Calculated properties

Calculations on a (110)-oriented surface of Mg-Rh-Pd-Zn compound MgRhPdZn (space group No. 216) (4.3 Å thick) with DFT-r2SCAN yield a surface energy of 1.52 J/m².

With PET-OMat-S (machine-learned potential), we obtain for a neutral Ir-on-Co antisite in Ir2Rh9Co (space group P4/mmm) (48-atom cell, from the pure elements) (remark: not the ground state) a formation energy E_f of -0.24 eV.